Compound; Symmetry; Functional; Colour CIELAB (L*); Colour CIELAB (a*); Colour CIELAB (b*); Colour CIELAB (C*)
Sc3ZrO; P4/mmm; DFT-r2SCAN; 74; 5; 1; 5